| Crystal | Symmetry | Method | Volume per atom [Å³ per atom] |
|---|---|---|---|
| NaCu<sub>2</sub>F<sub>6</sub> | C2/m | r²SCAN | 12.3 |